Computed values

A (21-30) slab of AuScO<sub>2</sub> (#194) was studied in r2SCAN+U+rVV10, where its surface energy equals 1.26 J/m².

A (22-1) slab of K<sub>3</sub>BP<sub>2</sub> (#15) was studied in r2SCAN+rVV10, where its surface energy equals 0.35 J/m².

A (10-1) slab of Cd<sub>2</sub>Ge<sub>2</sub>SbP<sub>3</sub> (#5) was studied in r2SCAN+rVV10, where its surface energy equals 0.78 J/m².

Within r2SCAN+rVV10, a (311) slab of AgGa<sub>15</sub>Ge<sub>4</sub>Sb<sub>8</sub>Te<sub>4</sub> (#8) is found to have a surface energy of 0.69 J/m².

Within DFT-r2SCAN, a (10-11) slab of Sc<sub>2</sub>Ni<sub>3</sub>Ir (#166) (without spin polarization) is found to have a surface energy of 2.19 J/m².

Within DFT-r2SCAN, the (102) surface of NdTh2N3 (Fddd) is found to have a surface energy of 1.29 J/m².

A (101) slab of PrBeN (#63) was studied in DFT-r2SCAN, where its surface energy equals 1.03 J/m².

Within DFT-r2SCAN, a (301) slab of YMg<sub>8</sub>Cu<sub>4</sub> (#139) is found to have a surface energy of 1.06 J/m².